We ran HSE06+D3 on YLuCl2Br4 (C2) (-0.75% biaxial strain in the (001) plane) and found that its longest center-to-vertex distance in the Y coordination polyhedron is 2.791 angstrom and its lattice strain perpendicular to the (001) planes is 0.255 %. We ran DFT-r2SCAN on triclinic CuAg3Zn2Si2S8 (P1) (uniaxial strain ε = +2% along [010]) and found that its lattice parameter a is 6.323 angstrom, its b-axis length is 6.979 angstrom, its c is 7.296 angstrom, its ρ is 4.284 g cm⁻³, its mean distance to the closest neighbouring atom is 2.240 angstrom and its shortest center-to-vertex distance in the S coordination polyhedron is 2.112 angstrom.